Ca2 F6 Hg1 (Immm, no. 71) was studied in r2SCAN meta-GGA, where its volume per atom equals 13.7 Å^3/atom.

Within GGA-PBEsol, Ca1 Sn1 Te2 (R-3m, no. 166) (remark: doubtful) is found to have a relative permittivity εr (electronic contribution, averaged over directions) of 12.53 and an orientationally averaged refractive index in the long-wavelength limit of 3.540.

Within SevenNet-0 (machine-learned potential), As2 Ca2 Zn1 (Cmc2_1, no. 36) is found to have a formation energy of -0.99 eV per atom.

Within r2SCAN meta-GGA, Al2 Ga2 N3 P1 (Cm, no. 8) is found to have a cell length a of 12.22 Å, a unit-cell edge length b of 3.328 Å, a c of 5.744 Å, a ρ_calc of 4.237 g/cm^3, a mean nearest-neighbour (NN) spacing of 1.972 Å and a ∠(a, c) of the conventional cell of 116.7 °.

Ag1 Lu1 S1 Se1 (R-3m, no. 166) (+3% biaxial strain in the (11-20) plane) was studied in r²SCAN+D3(BJ), where its E_strained − E_unstrained equals 7.504 meV per atom and its mean biaxial stress (tension positive) equals 1.782 GPa.

Within PET-OMat-S (machine-learned potential), Ca1 F6 Sn1 (P312, no. 149) (at 4 GPa) is found to have a volume per atom of 14.5 Å^3/atom.

Mn4Co3Ni (P4/mmm) was studied in HISS, where its calculated band gap equals 0.00 eV.

Within PBE0, Ca2CN2I2 (C2/m) is found to have a calculated band gap of 5.80 eV.

Hf2 Sn1 (I4/mmm, no. 139) was studied in DFT-LDA, where its volume per atom equals 20.5 Å^3/atom.

Ir2CoNi (C2/m) was studied in PBEsol+DMFT, where its maximum PM-phase persistent d-shell moment equals 0.825 μ_B, its maximum equal-time d-shell moment equals 1.643 μ_B and its quasiparticle mass renormalization equals 1.754.

Within GGA-PBEsol, ZnSiN2 (P3m1) (remark: doubtful) is found to have a static dielectric constant ε0 of 10.5.

La2Zn3Hg3Si2 (C2) was studied in DFT-LDA (remark: doubtful: it includes the strain energy of another functional's geometry), where its alloy formation enthalpy from the I4mm parent compounds LaZn3Si and LaHg3Si equals -19.95 meV per atom.

Br6 Hf1 Ru1 (P-31m, no. 162) was studied in DFT-LDA, where its volume per atom equals 26.4 Å^3/atom.

Al3 As1 Ga1 Sb3 (P3m1, no. 156) (+2.4% uniaxial strain along [0001]) was studied in r2SCAN meta-GGA (remark: without LO-TO splitting), where its highest-frequency Γ mode without LO–TO splitting equals 341 cm^-1.

HfTiSi2S8 (I-4m2) (-2.25% uniaxial strain along [100]) was studied in GGA-PBEsol (remark: doubtful), where its relative permittivity εr (electronic contribution, averaged over directions) equals 11.28 and its orientationally averaged refractive index in the long-wavelength limit equals 3.358.

Within r²SCANh, Ba2 Se1 Te1 (R-3m, no. 166) (on the lattice of Pb2SeTe) is found to have a calculated band gap of 1.86 eV.

Within HSE06 hybrid DFT, Mn1 P1 Se4 (P-1, no. 2) is found to have a net spin moment of 0.42 μ_B/atom.

Within r2SCAN meta-GGA, Be2ZnCdTe4 (Pm) is found to have a conduction-band effective mass of 0.40 m_e.

Within GGA-PBEsol, tetragonal AgGaS2 is found to have a calculated Eg^dir of 0.930 eV. When it is measured, the band gap is 2.7 eV.

Within TM, W-phase MgYZn2 is found to have a formation energy of -0.31 eV per atom.

Within HISS, Nb2 W1 (I4/mmm, no. 139) is found to have a near-Fermi-level density of states (DOS, window half-width ≈ 0.2 eV) of 0.848 states/eV per atom and an average Fermi velocity of 5.727 10⁵ m/s.

Within GGA-PBEsol, Hg4 Mg1 Se2 Te3 (R3m, no. 160) is found to have a volume per atom of 31.9 Å^3/atom.

Cu1 O3 Si1 (Pmma, no. 51) (+3% uniaxial strain along [010]) was studied in PET-OMat-S+D3(BJ) (machine-learned potential) (remark: not the ground state; without LO-TO splitting), where its highest-frequency Γ mode without LO–TO splitting equals 961 cm^-1.

As3 Ga4 In1 P2 (I-4m2, no. 119) was studied in r2SCAN meta-GGA, where its formation energy equals -0.44 eV per atom.

Within GGA-PBEsol, Ga1 N1 Y3 (Pm-3m, no. 221) (+0.8% uniaxial strain along [001]) is found to have an ab-plane electron-phonon resistivity at 300 K of 25.52 μΩ cm, a ρc (phonon-limited, 300 K) of 25.59 μΩ cm, an EPC constant λ of 0.229 and an electronic mean free path ℓ at 300 K of 9.227 nm.

Within GGA-PBEsol, Hf1 Mo2 O8 (P-3m1, no. 164) is found to have a harmonic average of the effective mass of holes over crystal directions of 4.252 m_e.

Within r2SCAN meta-GGA, Cu8 Nb1 Ta1 Ti2 (C2/m, no. 12) is found to have a mean Nb–neighbor distance (14 nearest neighbors) of 2.731 Å and a mean Ta–neighbor distance (14 nearest neighbors) of 2.726 Å.

CaAg2In (P4/mmm) was studied in vdW-DF-cx, where its volume per atom equals 21.8 Å^3/atom.

Within HSE06 hybrid DFT, In3 La1 Ti2 (P4/mmm, no. 123) (on the lattice of LaSc2In3) is found to have a net spin moment of 0.54 μ_B/atom.

Within HISS, Pt1 V5 (Cmmm, no. 65) is found to have a volume per atom of 13.0 Å^3/atom.

Cu1 Mg1 Pd2 (P4/mmm, no. 123) (on the lattice of MgPtPd2) was studied in PET-OMat-S (machine-learned potential) (remark: without LO-TO splitting), where its highest-frequency Γ mode without LO–TO splitting equals 245 cm^-1.

Mg1 Rh1 Ru1 Zr1 (P4mm, no. 99) was studied in GGA-PBEsol, where its bulk modulus K equals 154 GPa.